DFT (r2SCAN) run on Sn2TaZrS4Se4 (No. 12) finished: density of states within about 0.4 eV of the Fermi level = 0.231 states/eV per atom
DFT (PBEsol) run on Ru2As3Bi (No. 6) finished: density of states within about 0.4 eV of the Fermi level = 0.224 states/eV per atom, highest zone-centre vibration of the computed cell = 309.4 cm⁻¹
DFT (PBEsol) run on Al3Co5FeSi3 (No. 44) finished: density of states within about 0.4 eV of the Fermi level = 0.519 states/eV per atom, spin polarisation near the Fermi level = 21.79 %, shear modulus (Hill average) = 105.4 GPa, Young's modulus (Hill average) = 273.3 GPa, highest zone-centre vibration of the computed cell = 406.0 cm⁻¹, largest spin moment on one atom = 0.547 μB
hybrid DFT (HSE06) run on NbTa2C3 (No. 38) finished: density of states within about 0.4 eV of the Fermi level = 0.572 states/eV per atom